Calculated properties

Task: estimate the CCSD(T) with measured sublimation enthalpies result for the reaction Ni(Me-amd)2(g) + 4 Zn(C2H5)2(g) → Ni(s) + 4 Zn(g) + 10 C2H4(g) + 4 HCN(g) + 7 H2(g) (Me-amd: N,N'-dimethylacetamidinate).
Answer: change in enthalpy on reaction, ΔH, at 298 K 13.88 eV

Q: What does ωB97M(2) with measured sublimation enthalpies and rev-vdW-DF2's formation energy of the solid give for the reaction 5 Ti(C6H6)2(g) + 3/2 Si3H8(g) → Ti5Si3(s) + 10 C6H6(g) + 3 H2(g) + 3/2 SiH4(g) (remark: the same calculation in ωB97M-V missed its lab check)?
A: The change in enthalpy on reaction, ΔH, at 298 K is -7.38 eV.